DFT results

According to DD-PBE0 on HSE06 geometries, the Sn_Ga–V_Ga center in GaAs (charge -1, spin 1/2, about C1 symmetry, nucleus: As with 4 Ga at 2.45 to 2.48 Å, 4.07 Å from the atom with the most spin, the higher in isotropic coupling's size of 2 such) (remark: probably depends on the cell's size; sensitive to the k-mesh; the isotropic part lacks core polarization) has a ⁷⁵As isotropic hyperfine coupling constant a_iso of 16.2 MHz and a ⁷⁵As anisotropic hyperfine constant b (A∥ = a + 2b) of 18.4 MHz.